First-principles data

## ordered W0.5Mo0.5O3 in Pmma, orthorhombic
PET-OMat-S (machine-learned potential) results
frequency of the lowest Γ-point optical mode (negative values denote imaginary frequencies): -280.5 1/cm

## Ti2MoHfO8 in P2, monoclinic
PET-OMat-S (machine-learned potential) results
frequency of the lowest Γ-point optical mode (negative values denote imaginary frequencies): 112.8 1/cm

## AlBP2 in P-4m2, tetragonal
DFT-r2SCAN results
frequency of the lowest Γ-point optical mode (negative values denote imaginary frequencies): 203.3 1/cm

## ordered Sn0.125Si0.875 in P-43m, cubic, uniaxial strain ∥ [110]: +1.5%
DFT (LDA) results
frequency of the lowest Γ-point optical mode (negative values denote imaginary frequencies): 98.34 1/cm

## OsMgO3 in R-3, rhombohedral
PET-OMat-S (machine-learned potential) results
frequency of the lowest Γ-point optical mode (negative values denote imaginary frequencies): 136.5 1/cm

## PtK2Cl4 in P4/mmm, tetragonal
PET-OMAD-S (machine-learned potential) results
frequency of the lowest Γ-point optical mode (negative values denote imaginary frequencies): 82.33 1/cm

## HfGeO4 in P-4m2, tetragonal
MACE-MPA-0 (machine-learned potential) results
frequency of the lowest Γ-point optical mode (negative values denote imaginary frequencies): 36.82 1/cm

## Pb5Ge7 in C2
PET-OMat-S (machine-learned potential) results
remark: doubtful: it relaxed to a cell whose proportions differ from the given one's by over 8%
frequency of the lowest Γ-point optical mode (negative values denote imaginary frequencies): 10.07 1/cm